Simulation summary

r2SCAN predicts that a Zn atom (bonded to 4 O; to 5 O without the defect; 2.46 Å from the defect) at an O vacancy (charge 0; the missing O was bonded to 1 In, 1 Ga and 2 Zn; nearest metals Ga at 1.5 Å, In at 1.9 Å, Zn at 2.4 Å, Zn at 2.5 Å and Zn at 3.6 Å) in underdense amorphous InGaZnO4 of density 5.24 g/cm³ (remark: such values missed their lab check; a learned potential made the glass) has a quadrupole coupling C_Q of ⁶⁷Zn of -7.9 MHz and a field-gradient asymmetry η of 0.77.
r2SCAN gives a Zn atom (bonded to 4 O; 3.99 Å from the defect) at interstitial H (charge +1; as a hydroxyl; nearest metals In at 2.6 Å, In at 2.7 Å, In at 2.8 Å, Ga at 2.8 Å and In at 2.9 Å) in amorphous In-Ga-Zn oxide (In:Ga:Zn = 3:1:2) (remark: such values missed their lab check; a learned potential made the glass) a quadrupole coupling C_Q of ⁶⁷Zn of 17.6 MHz and a field-gradient asymmetry η of 0.71.
r2SCAN with semicore states gives a Zn atom (bonded to 4 O at 1.94 to 2.09 Å) (the lower in coupling of 2 such) in amorphous In-Zn oxide (In:Zn = 1:1) (defect-free, quenched sample 1) (remark: such values missed their lab check; a learned potential made the glass) a quadrupole coupling C_Q of ⁶⁷Zn of 16.1 MHz.
r2SCAN gives a Zn atom (neighbours O at 1.95, 2.00 and 2.03 Å; H at 1.69 Å; nearest metal In at 2.85 Å; 1.69 Å from the defect) at interstitial H (charge -1; as H on metal; nearest metals Zn at 1.7 Å, In at 1.9 Å, Ga at 2.9 Å, Zn at 3.4 Å and Zn at 3.5 Å) in amorphous indium gallium zinc oxide with an atomic ratio of In:Ga:Zn = 1:1:2 (remark: such values missed their lab check; a learned potential made the glass; usually not the lowest form at this charge) a quadrupole coupling C_Q of ⁶⁷Zn of 21.4 MHz and a field-gradient asymmetry η of 0.50.
r2SCAN gives a Zn atom (bonded to 4 O at 1.90 to 2.05 Å) (the higher in coupling of 2 such) in amorphous In-Zn oxide (In:Zn = 1:3) (defect-free, quenched sample 3) (remark: such values missed their lab check; a learned potential made the glass; the sign means little, as η is near 1) a quadrupole coupling C_Q of ⁶⁷Zn of 16.5 MHz and a field-gradient asymmetry η of 0.98.
LAK on r2SCAN geometries gives a Zn atom (bonded to 5 O; 3.41 Å from the defect) at an O vacancy (charge 0; the missing O was bonded to 1 Ga and 3 Zn; nearest metals Ga at 1.6 Å, Zn at 1.6 Å, Zn at 1.9 Å, Zn at 2.5 Å and Zn at 3.3 Å) in amorphous indium gallium zinc oxide with an atomic ratio of In:Ga:Zn = 1:3:6 (remark: such values missed their lab check; a learned potential made the glass) a quadrupole coupling C_Q of ⁶⁷Zn of 15.6 MHz.
LAK on r2SCAN geometries predicts that a Zn atom (bonded to 5 O; 3.49 Å from the defect) at an O vacancy holding one H (charge +1; as H on metal; the missing O was bonded to 1 In, 1 Ga and 2 Zn; nearest metals Zn at 1.9 Å, In at 2.0 Å, Ga at 2.9 Å, Zn at 3.5 Å and Zn at 3.6 Å) in amorphous indium gallium zinc oxide with an atomic ratio of In:Ga:Zn = 5:1:6 (remark: such values missed their lab check; a learned potential made the glass; includes a lasting rearrangement of the glass) has a quadrupole coupling C_Q of ⁶⁷Zn of 14.2 MHz.
r2SCAN predicts that a Zn atom (neighbours O at 1.93, 1.94, 1.96 and 2.33 Å; nearest metal Zn at 2.89 Å; 2.58 Å from the defect) at interstitial H (charge +1; as a hydroxyl; nearest metals Ga at 2.4 Å, Ga at 2.6 Å, Zn at 2.6 Å, Zn at 2.6 Å and Zn at 2.6 Å) in amorphous Ga-Zn oxide (Ga:Zn = 1:1) (remark: such values missed their lab check; a learned potential made the glass; includes a lasting rearrangement of the glass) has a quadrupole coupling C_Q of ⁶⁷Zn of 40.0 MHz and a field-gradient asymmetry η of 0.33.
HSE06 on r2SCAN geometries gives a Zn atom (neighbours O at 1.91, 2.01 and 2.05 Å; H at 1.64 Å; nearest metal Ga at 3.00 Å; 1.64 Å from the defect) at an O vacancy holding one H (charge -1; as H on metal; the missing O was bonded to 1 In, 1 Ga and 1 Zn; nearest metals Zn at 1.5 Å, Ga at 1.6 Å, In at 2.4 Å, Ga at 3.1 Å and Zn at 3.3 Å) in amorphous indium gallium zinc oxide with an atomic ratio of In:Ga:Zn = 1:3:2 (remark: such values missed their lab check; a learned potential made the glass; the structure isn't a minimum in HSE06; metals trap two of the electrons, and in HSE06 such forms are almost never as stable as charge +1) a quadrupole coupling C_Q of ⁶⁷Zn of -24.0 MHz and a field-gradient asymmetry η of 0.66.
HSE06 on r2SCAN geometries predicts that a Zn atom (bonded to 4 O at 1.86 to 2.03 Å) in amorphous In-Zn-O with In:Zn = 1:5 (pristine, quenched model 2) (remark: such values missed their lab check; a learned potential made the glass; the sign means little, as η is near 1) has a quadrupole coupling C_Q of ⁶⁷Zn of -19.6 MHz.
LAK on r2SCAN geometries gives a Zn atom (bonded to 5 O at 2.01 to 2.27 Å) in amorphous indium gallium zinc oxide with an atomic ratio of In:Ga:Zn = 2:1:2 (pristine, quenched model 1) (remark: such values missed their lab check; a learned potential made the glass) a quadrupole coupling C_Q of ⁶⁷Zn of -14.1 MHz.
LAK on r2SCAN geometries predicts that a Zn atom (bonded to 4 O at 1.98 to 2.00 Å) in amorphous In-Ga-Zn oxide (In:Ga:Zn = 1:1:4) (defect-free, quenched sample 1) (remark: such values missed their lab check; a learned potential made the glass; the sign means little, as η is near 1) has a quadrupole coupling C_Q of ⁶⁷Zn of 15.0 MHz.
r2SCAN with semicore states predicts that a Zn atom (bonded to 4 O at 1.92 to 2.13 Å) in amorphous indium gallium zinc oxide with an atomic ratio of In:Ga:Zn = 3:2:1 (pristine, quenched model 2) (remark: such values missed their lab check; a learned potential made the glass) has a quadrupole coupling C_Q of ⁶⁷Zn of 22.5 MHz.